gas-phase dissociative electron attachment e⁻ + P(tBu) → P + tBu⁻ by r2SCAN-D4//ωB97X-D3(BJ) (remark: not checked against measurements) -> thermodynamic threshold (T = 0 K) 2.49 eV
low-density amorphous InGaZnO4 (5.53 g/cm³), In atom (bonded to 5 O; 2.87 Å from the defect) at an O vacancy holding one H (charge -1; as H on metal; the missing O was bonded to 2 In and 1 Ga; nearest metals In at 1.4 Å, In at 2.1 Å, Ga at 2.7 Å, Ga at 3.2 Å and Zn at 3.2 Å) by LAK on r2SCAN geometries (remark: such values missed their lab check, which had only other elements; a learned potential made the glass; it may ionize in a larger cell; metals trap two of the electrons, and in HSE06 such forms are almost never as stable as charge +1) -> C_Q (e²qQ/h) of ¹¹⁵In -85 MHz
amorphous 5:1:3 indium-gallium-zinc oxide, Ga atom (neighbours O at 1.80, 1.81, 1.82 and 1.96 Å; nearest metal Ga at 3.02 Å; 2.63 Å from the defect) at interstitial H (charge +1; as a hydroxyl; nearest metals Zn at 2.4 Å, In at 2.6 Å, Ga at 2.6 Å, In at 2.8 Å and In at 3.1 Å) by HSE06 on r2SCAN geometries (remark: such values missed their lab check; a learned potential made the glass) -> ⁷¹Ga C_Q 27.1 MHz, quadrupolar asymmetry 0.24
amorphous 3:1:2 indium-gallium-zinc oxide, O atom (bonded to 2 In, 1 Ga and 1 Zn; to 1 In, 1 Ga and 1 Zn without the defect; 2.90 Å from the defect) at interstitial H (charge +1; as a hydroxyl; nearest metals In at 2.5 Å, Zn at 2.5 Å, Zn at 2.5 Å, Ga at 2.7 Å and Ga at 3.0 Å) by DFT (r2SCAN) (remark: not checked against measurements; a learned potential made the glass; without the cell's charged background, about 0.2 eV higher per unit of positive charge; with the core hole its sign may differ) -> initial-state contribution to the O 1s binding energy shift from the average over O atoms in the defect-free film -0.27 eV, initial-state O 1s core-level shift (CLS) from the same atom's binding energy in the pristine structure 0.16 eV
amorphous Si3N4 with 4.3 NH2 and 4.3 NH per nm², reaction [C5H7O2]* + Ru(C6H6)(chd) → [C5H7O2]Ru(C6H6)* + chd (Ru(C6H6)(chd) = (benzene)(1,3-cyclohexadiene)ruthenium) at a full inhibitor layer of acetylacetone (enol) (bound by Hacac + NH2* → C5H7O2* + NH3; 3.4 per nm²), 1.16 nm² cell, gas at 10 Pa by transition-state theory on rev-vdW-DF2//r2SCAN+rVV10 (remark: not checked against measurements; from a constrained structure, not a true saddle; its edge-sharing tetrahedra may be unusually reactive; one patch of a glass that a learned potential made; the products lie above the transition state; the slab has a lower form; with estimated vibrations) -> Arrhenius activation energy for reaction from the adsorbed state (250 °C) 2.66 eV, log10 k_fwd (k_fwd in s⁻¹, adsorbed reactant) at 250 °C -12.4, log10 of the reactive sticking coefficient at 250 °C -28.5
amorphous 1:1:4 indium-gallium-zinc oxide, O atom (bonded to 1 In and 3 Zn; 3.50 Å from the defect) at an O vacancy (charge 0; the missing O was bonded to 4 Zn; nearest metals Zn at 1.7 Å, Zn at 1.8 Å, Zn at 2.0 Å, Zn at 2.1 Å and Zn at 2.8 Å) by DFT (r2SCAN) (remark: such values missed their lab check; a learned potential made the glass) -> ¹⁷O quadrupole coupling C_Q (eQV_zz/h) -3.29 MHz, quadrupolar asymmetry 0.72
monoclinic (P21/c) HfO2 with Al on 6.25% of the cation sites and compensating vacancies on 1.56% of the O sites, clamped to the polar phase's (001) plane at -1% biaxial strain, in its own lowest orientation, one quasi-random Hf30Al2O63 cell by DFT-PBEsol (remark: not checked against measurements) -> calculated bandgap energy (counting any defect levels) 3.98 eV
HCOOH(a) → HCOO(a) + H(a) on the Mo(110) surface with a preadsorbed oxygen density of 6.2 atoms/nm², slab area 1.12 × 10⁻¹⁴ cm² per cell by harmonic transition-state theory on RPBE//rev-vdW-DF2 (remark: the layer rearranges into a higher form than its reference, and a lower one may exist; the barrier may be too high, as the path starts above the reactants' lowest state) -> lg(k_fwd/s⁻¹) at 200 °C 13.0, lg(k_fwd/s⁻¹) at 300 °C 13.1, lg(k_fwd/s⁻¹) at 400 °C 13.1